Simulation summary

When Sc6Rh5Ag [Immm] is calculated with r²SCAN, the unscreened free-carrier plasma energy ħω_p is 4.25 eV, the lowest unscreened intraband plasma energy over electric-field directions is 3.50 eV, the energy of the lowest-lying plasmon is 11.07 eV, the localised surface plasmon Q factor (−ε1/ε2) for 633 nm light is 0.51, the solar absorptivity of the opaque material is 40 % and the light transmittance τv of a 10 nm layer is 48 %. We ran r²SCAN on Ca2AgZn16 [R3m] and found that its unscreened free-carrier plasma energy ħω_p is 4.81 eV, its lowest unscreened intraband plasma energy over electric-field directions is 4.54 eV, its energy of the lowest-lying plasmon is 11.55 eV, its localised surface plasmon Q factor (−ε1/ε2) for 633 nm light is 0.47, its solar absorptivity of the opaque material is 26 % and its light transmittance τv of a 10 nm layer is 16 %. We ran r²SCAN on VMoFe2 [P4/mmm] and found that its unscreened free-carrier plasma energy ħω_p is 4.86 eV, its lowest unscreened intraband plasma energy over electric-field directions is 4.36 eV, its energy of the lowest-lying plasmon is 9.48 eV, its localised surface plasmon Q factor (−ε1/ε2) for 633 nm light is 0.13, its solar absorptivity of the opaque material is 39 % and its light transmittance τv of a 10 nm layer is 22 %. We ran r²SCAN on Au6Zn [R-3m] and found that its unscreened free-carrier plasma energy ħω_p is 8.89 eV, its lowest unscreened intraband plasma energy over electric-field directions is 8.55 eV, its localised surface plasmon Q factor (−ε1/ε2) for 633 nm light is 6.9, its solar absorptivity of the opaque material is 16 %, its light transmittance τv of a 10 nm layer is 59 % and its hyperbolic spectral bandwidth Δ(ħω) is 0.00 eV.